DFT results

With TASK, we obtain for the As_Ga defect near the Al₂O₃/In₀.₅Ga₀.₅As(001) interface with cation termination (9.3 Å into the In0.5Ga0.5As from interface 2, the lower cation-terminated (001) face of In0.5Ga0.5As against Al2O3, at a site bonded to 4 As) (remark: one site in one model; shallow levels aren't counted) an equilibrium trap charge state with the Fermi level at E_v of In₀.₅Ga₀.₅As of 2 e and a stable charge state for the Fermi level at the In₀.₅Ga₀.₅As conduction band minimum of 0.00 e.